Calculated properties

| formula | space group | system | method | density of states within about 0.4 eV of the Fermi energy [states/eV per atom] |
|---|---|---|---|---|
| CaMgPd2Si2 | P-3m1, no. 164 | - | rev-vdW-DF2 | 0.400 |
| CaSn2 | R-3m | In substituting for Sn (6-fold site), 6.25% In | rMS-RPBEl | 0.143 |